Within HSE06, Tc on the Hf site in monoclinic hafnium oxide (P21/c) (charge +2, spin 1/2, about C1 symmetry, nucleus: Tc with 7 O at 1.82 to 2.27 Å, part of the defect and with the most spin) is found to have a Voronoi atomic spin population ρ of 0.816 electrons, a l = 0 projected spin population in the atom's PAW sphere of 0.004 electrons, a local p-channel spin population (PAW-sphere projection) of 0.004 electrons and a d-orbital spin population in the atom's PAW sphere of 0.789 electrons.
Within DD-PBE0 on HSE06 geometries, a vacant carbon site neighboring a vanadium substitutional on silicon in 4H-silicon carbide (4H polytype, charge -2, spin 1/2, on the hexagonal site of C and the quasi-cubic site of Si, about Cs symmetry, nucleus: Si with 4 C at 1.85 to 1.90 Å, 2.99 Å from the atom with the most spin, mean of 2 alike) is found to have a Voronoi atomic spin population ρ of 0.005 electrons.